First-principles data

hydroxylated monoclinic HfO2(-111) surface (2.3 terminal OH/nm², 2.3 bridging OH/nm²), surface Hf atom (bonded to 6 O, and to Br of the adsorbate; 1.8 Å below the adsorbate-free surface's top heavy atom) beside the adsorbed product of the step O-HfBr3* + H2O → O-HfBr2(OH)* + HBr (earlier: HfBr4 binds at O-H and loses Br as HBr), surface coverage 0.76 nm⁻²; PBEsol ΔSCF on r2SCAN+rVV10 geometries (remark: its lab check passed, but had no case like this; its calibration, in a metal, may not carry over; the product may have lower forms; less sure for a transition metal in a compound); Hf 4f7/2 binding energy (referenced to the vacuum level of the adsorbate-free surface, calibrated to one measured line): 21.08 eV